Formula & Case & Method & Remark & Isotropic hyperfine coupling constant of ¹⁷⁷Hf [MHz] & ¹⁷⁷Hf anisotropic hyperfine parameter b (A∥ = a + 2b) [MHz] \\
\hline
baddeleyite-type HfO₂ & Li–Ti defect pair (Liᵢ–Ti_Hf), charge 0, spin 1/2, about C1 symmetry, nucleus: Hf with 7 O at 2.06 to 2.26 Å, 3.39 Å from the atom with the most spin & r2SCAN on HSE06 geometries & hardly checked against measurements for such a metal; the isotropic part lacks core polarization & 6.17 & 0.21 \\